First-principles data

Within DFT (PBEsol), a thin (001)-oriented layer of Sc2N (thickness ~7 Å, Ti replacing the outermost Sc atoms) is found to have a near-Fermi-level density of states (DOS, window half-width ≈ 0.2 eV) of 1.052 states/eV per atom, a spin polarization P close to the Fermi level of -2.43 % and a max. atomic spin moment ms of 0.365 μ_B.

Within hybrid DFT (HSE06), the (010) surface of WRh5 (space group Amm2) (4.1 Å film) is found to have a near-Fermi-level density of states (DOS, window half-width ≈ 0.2 eV) of 0.747 states/eV per atom.